{"formula": "RbCdSb", "sg": "P4/nmm", "xc": "HSEsol", "calculated bandgap energy [eV]": 0.09}
{"formula": "CsXeF6B", "sg": "P3m1", "xc": "r2SCANh", "calculated bandgap energy [eV]": 5.35}
{"formula": "TaTi2C2", "sg": "P63/mmc", "xc": "r2SCAN", "calculated bandgap energy [eV]": 0.00}
{"formula": "AlLi2NaF6", "sg": "Pna21", "xc": "DD-r2SCANH", "calculated bandgap energy [eV]": 14.31}